| Formula | Case | Method | Remark | Result |
|---|---|---|---|---|
| gaseous SnMeI3 | name: triiodo(methyl)tin | ωB97M-V//ωB97X-D3(BJ) | not checked against measurements | vertical ionization potential 9.47 eV; adiabatic ionization energy 8.96 eV; adiabatic electron affinity EA_ad 2.17 eV |
| gaseous FNO | name: nitrosyl fluoride | CCSD(T)//ωB97X-D3(BJ) | not checked against measurements | vertical ionization potential 13.02 eV; adiabatic ionisation potential (AIP) for forming the cation as weakly bound fragments 11.68 eV; EA (vertical) 0.14 eV; electron affinity (adiabatic, anion much stretched) 1.19 eV; vertical detachment energy of the anion (strongly elongated geometry) 2.06 eV |
| gaseous Sn(NH2)3 | name: triamidotin | r2SCAN-D4//ωB97X-D3(BJ) | not checked against measurements | vertical ionization potential 7.33 eV; EA (vertical) 1.20 eV; adiabatic electron affinity EA_ad 1.84 eV; VDE of the anion 2.09 eV |
| gaseous AlBr | name: aluminium monobromide | CCSD(T)//ωB97X-D3(BJ) | - | vertical ionization potential 9.16 eV; adiabatic ionization energy 9.07 eV |
| gaseous Si(NH2)(NMe2)2 | name: amidobis(dimethylamido)silicon | B2GP-PLYP-D3(BJ)//ωB97X-D3(BJ) | not checked against measurements | vertical ionization potential 6.13 eV; adiabatic ionization energy 4.92 eV; EA (vertical) 0.03 eV; adiabatic electron affinity EA_ad 0.88 eV; VDE of the anion 1.62 eV |
| gaseous CoF3 | name: cobalt trifluoride | PBE0-D3(BJ)//ωB97X-D3(BJ) | not checked against measurements | vertical ionization potential 13.14 eV; EA (vertical) 3.19 eV; adiabatic electron affinity EA_ad 3.62 eV; VDE of the anion 4.24 eV |
| gaseous RuBr(CO)2 | name: bromodicarbonylruthenium | B2GP-PLYP-D3(BJ)//ωB97X-D3(BJ) | not checked against measurements | vertical ionization potential 9.34 eV; adiabatic ionization energy 8.71 eV; EA (vertical) 2.88 eV; adiabatic electron affinity EA_ad 3.16 eV; VDE of the anion 3.25 eV |
| gaseous TiCl2Br2 | name: dibromodichlorotitanium | ωB97M-V//ωB97X-D3(BJ) | - | vertical ionization potential 10.87 eV |
| gaseous ZnMe2(PH3) | name: dimethyl(phosphine)zinc | B2GP-PLYP-D3(BJ)//ωB97X-D3(BJ) | not checked against measurements | vertical ionization potential 8.91 eV; adiabatic ionization energy 7.90 eV |
| gaseous Ir(C2H4)(CO) | name: carbonyl(ethylene)iridium | B2GP-PLYP-D3(BJ)//ωB97X-D3(BJ) | not checked against measurements | vertical ionization potential 8.14 eV; adiabatic ionization energy 7.68 eV; EA (vertical) 1.35 eV; adiabatic electron affinity EA_ad 1.91 eV; VDE of the anion 2.24 eV |
| gaseous Al(nPr)Cl2 | name: dichloro(propyl)aluminium | B2GP-PLYP-D3(BJ)//ωB97X-D3(BJ) | - | vertical ionization potential 10.35 eV; adiabatic ionization energy 9.33 eV |
| gaseous Mo(O)HCl | name: chlorohydridooxomolybdenum | B2GP-PLYP-D3(BJ)//ωB97X-D3(BJ) | not checked against measurements | vertical ionization potential 9.60 eV; first adiabatic ionization energy (cation relaxes to a rearranged structure) 8.72 eV; EA (vertical) 1.57 eV; adiabatic electron affinity EA_ad 1.67 eV; VDE of the anion 1.70 eV |